* orthorhombic Ta<sub>2</sub>NbAsP<sub>2</sub> (space group Amm2), -2% uniaxial strain along [001]: r2SCAN meta-GGA calculated band gap 0.00 eV
* trigonal Hf<sub>2</sub>TiSe<sub>3</sub>Te<sub>3</sub> (space group P3m1), +1.5% uniaxial strain along [11-20]: HSE06+D3(BJ) calculated band gap 0.00 eV
* YScIn2N4 (space group P4/mmm), +1.2% biaxial strain in the (001) plane: HSE06 hybrid DFT calculated band gap 0.79 eV
* tetragonal Ir<sub>3</sub>InAl<sub>2</sub> (space group P4/mmm): HSE06 hybrid DFT calculated band gap 0.00 eV